At the MACE-MPA-0 (machine-learned potential) level, AlScGa₂O₆ (R3̄) shows a C44 of 68.59 GPa, a Poisson's ratio (Voigt–Reuss–Hill average) of 0.264, a polycrystalline longitudinal sound velocity of 7.646 km/s, an aggregate shear-wave velocity VS of 4.330 km/s and a Debye temperature derived from elastic moduli of 654.0 K.
According to EAM (force field), CuTi (R3̄m) (remark: doubtful: it relaxed to a cell whose proportions differ from the given one's by over 8%) has a C44 of 32.55 GPa.